hydroxylated α-Al2O3(0001), with 15.3 bridging OH per nm², reaction O-H* + Hf(OtBu)4 → O-Hf(OtBu)3* + tBuOH (first ligand exchange), 1.37 nm² cell; r²SCAN+rVV10 (remark: crowded by its periodic images); d(H–O) at the TS (bond formed): 2.06 Å; d(Hf–O) at the TS (bond formed): 2.07 Å; R(O-H) in the transition-state geometry, bond broken: 0.97 Å; R(Hf-O) in the transition-state geometry, bond broken: 2.00 Å; lower limit of the transition-state imaginary frequency: 962 cm^-1
a-SiO₂ with a surface OH coverage of 4.1 per nm², reaction MeSH → SMe* + H* (by S-H scission, opening one of the surface's Si-O bonds; MeSH = methanethiol), 1.45 nm² cell; r²SCAN+rVV10 (remark: one patch of a glass that a learned potential made; the slab has a lower form); dTS(H–O) of the bond formed in the reaction: 1.22 Å; dTS(S–Si) of the bond formed in the reaction: 2.31 Å; S–H separation at the saddle point for the bond that breaks: 1.61 Å; O–Si separation at the saddle point for the bond that breaks: 1.86 Å; TS imaginary frequency (lower bound): 973 cm^-1
anatase TiO₂(001) surface hydroxylated with 4.7 singly coordinated (terminal) OH per nm², reaction OH* + CF3COOH → O2CCF3* + H2O (surface group's replacement), 1.28 nm² cell; r²SCAN+rVV10 (remark: the saddle covers only a later part of the step); d(H–O) at the TS (bond formed): 0.97 Å; d(Ti–O) at the TS (bond formed): 2.71 Å; R(O-H) in the transition-state geometry, bond broken: 1.84 Å; R(Ti-O) in the transition-state geometry, bond broken: 2.03 Å; lower limit of the transition-state imaginary frequency: 36 cm^-1
wurtzite CoO(0001) with 5.7 bridging OH per nm² (a model of cobalt's native oxide), reaction aniline → NHPh* + H* (by N-H scission), 1.40 nm² cell; r²SCAN+rVV10; dTS(H–O) of the bond formed in the reaction: 1.00 Å; dTS(N–Co) of the bond formed in the reaction: 1.98 Å; N–H separation at the saddle point for the bond that breaks: 2.00 Å; TS imaginary frequency (lower bound): 296 cm^-1
a-Ta₂O₅ with a surface OH coverage of 4.7 per nm², reaction OH* + BuSH → SBu* + H2O (BuSH = butanethiol), 1.27 nm² cell; r²SCAN+rVV10 (remark: one patch of a glass that a learned potential made; the slab has a lower form); dTS(H–O) of the bond formed in the reaction: 1.26 Å; dTS(Ta–S) of the bond formed in the reaction: 2.63 Å; S–H separation at the saddle point for the bond that breaks: 1.59 Å; Ta–O separation at the saddle point for the bond that breaks: 2.06 Å; TS imaginary frequency (lower bound): 1036 cm^-1; zero-point energy correction to the transition-state energy relative to the separated reactants: 0.00 eV
bare copper(111), reaction C5H7O2* + NH3 → Hacac + NH2* at a full inhibitor layer of acetylacetone (enol) (bound by Hacac → C5H7O2* + ½ H2; 2.7 per nm²), 1.48 nm² cell; r²SCAN+rVV10 (remark: other bonds change too); dTS(H–O) of the bond formed in the reaction: 1.09 Å; N–H separation at the saddle point for the bond that breaks: 1.49 Å; smallest of the 4 scissile oxygen–copper bond distances at the transition state: 2.07 Å; longest oxygen–copper distance in the transition state among the 4 such bonds broken in the reaction: 3.92 Å; TS imaginary frequency (lower bound): 355 cm^-1; zero-point energy correction to the transition-state energy relative to the separated reactants: 0.01 eV
amorphous HfO2 with 6.7 OH per nm², reaction OH* + iPrOH → OiPr* + H2O (iPrOH = isopropanol), 1.19 nm² cell; r²SCAN+rVV10 (remark: one patch of a glass that a learned potential made); dTS(H–O) of the bond formed in the reaction: 1.24 Å; dTS(Hf–O) of the bond formed in the reaction: 2.21 Å; O–H separation at the saddle point for the bond that breaks: 1.18 Å; Hf–O separation at the saddle point for the bond that breaks: 2.32 Å; TS imaginary frequency (lower bound): 594 cm^-1; zero-point energy correction to the transition-state energy relative to the separated reactants: -0.07 eV
a-MoO₃ with 4.1 OH/nm² (Mo native oxide model), reaction H2 → H* + H*, 1.46 nm² cell; r²SCAN+rVV10 (remark: one patch of a glass that a learned potential made); dTS(H–O) of the bond formed in the reaction: 1.20 Å; dTS(H–Mo) of the bond formed in the reaction: 1.90 Å; H-H separation in the transition state, bond broken in the reaction: 1.00 Å; TS imaginary frequency (lower bound): 727 cm^-1